orthorhombic perovskite ZnGeO3, Sn_Ge center, site fraction 1/8 by DFT-HSE06 => computed largest energy gap near the Fermi level 3.804 eV, computed E_LUMO − E_HOMO 3.804 eV
HfSTe (Pm, monoclinic), two-dimensional structure, 2 monolayers by rev-vdW-DF2 => mean density of states in a window of roughly ±0.2 eV centred on EF 0.144 states/eV per atom
Na2SO3 (P-3, trigonal), neutral V_Na center (site 1 of 3), cell size N_atoms = 36 by DFT-PBEsol => total spin moment per cell 1 Bohr magnetons, highest spin magnetic moment among all atomic sites 0.032 Bohr magnetons
Al3NiY (Pnma, orthorhombic) by DFT-PBEsol => atomic volume 17.1 A^3/atom
Cd4SSe2Te(100) surface (I-42m, tetragonal), 9.2 Å slab by DFT-HSE06 (remark: doubtful: the cell's symmetry or starting geometry may have kept it from a lower structure) => VBM depth below vacuum 4.92 eV
RhMoZrHf (F-43m, cubic), neutral V_Zr center, 32-atom supercell, elemental reference states by DFT-r2SCAN => formation enthalpy 4.97 eV
BiCdS2Cl (C2/m, monoclinic) by DFT-PBEsol => computed largest energy gap near the Fermi level 1.730 eV, computed E_LUMO − E_HOMO 1.730 eV
LaHfGe3 (P63/mmc) by DFT-r2SCAN => atomic volume 21.9 A^3/atom
AuPb2I7 (P-1, triclinic) by DFT-r2SCAN => lattice parameter a 4.641 Å, unit-cell edge length b 7.679 Å, c-axis lattice parameter 12.46 Å
Hf4SbAsP2(11-20) surface (P-6m2, hexagonal), 3.7 Å slab by DFT-HSE06 (remark: doubtful: it includes the strain energy of another functional's geometry) => specific surface energy 1.22 J m⁻²
MnCuCs2I2Cl4 (Fmmm, orthorhombic) by r2SCAN+rVV10 (remark: doubtful: the cell and its end members may not have kept one structure) => excess enthalpy over a mechanical mixture of I4/mmm Cs2CuMnCl6 and I4/mmm Cs2CuMnI6 30.37 meV/atom
orthorhombic Cu2GeSe3 by DFT (LDA) => computed electronic band gap 0.00 eV; vs lab value: band gap 0.78 eV (direct)